NaAgGa<sub>2</sub>Te<sub>4</sub> (#82) by AK13 -> mean clamped-ion dielectric constant 6.736, mean long-wavelength refractive index 2.595
Mg<sub>3</sub>Y<sub>3</sub>RhPd<sub>2</sub> (10-10) (#189), 6.3 Å slab by r2SCAN -> mean NN distance 2.769 Å, geometric slab thickness excluding atomic radii 4.853 Å, smallest interatomic separation 2.650 Å
MgCd<sub>3</sub>Se<sub>3</sub>Te (#156) by PBEsol -> bulk modulus B<sub>0</sub> 47 GPa
CaRuO<sub>4</sub> (#80) by HSE06 -> theoretical HOMO-LUMO gap 2.047 eV, maximum spin magnetic moment on a single atom 1.149 μ_B